Computed values

Task: estimate the r2SCAN+rVV10 result for benzene adsorbed on Si(100)-(2×1), with one Cl on each dimer atom (coverage 0.85 per nm², intact).
Answer: minimum non-bonding separation of adsorbate C from surface Cl 3.45 Å